Within LAK on r²SCAN geometries, an O atom (neighbours Ga at 1.87 Å (which has 4 O), Zn at 2.07 Å (4 O), In at 2.15 Å (5 O), In at 2.29 Å (5 O); 4.48 Å from the defect) at an O vacancy holding one H (charge 0; as H on metal; the missing O was bonded to 2 In and 1 Zn; nearest metals In at 1.8 Å, In at 2.0 Å, In at 2.6 Å, Ga at 3.2 Å and Ga at 3.3 Å) in a-InGaZnO4 cooled at a rate of 270 × 10¹² K/s (remark: a learned potential made the glass; this form is never the stable one in HSE06) is found to have a l = 0 component of the spin population in the atom's PAW augmentation sphere of 0.005 electrons and a p-projected spin density integrated over the atomic PAW sphere of 0.054 electrons.